Simulation summary

DFT-r2SCAN run on amorphous Ge39As26Te35 (remark: a learned potential made the glass) finished: static dielectric constant ε0 = 22.001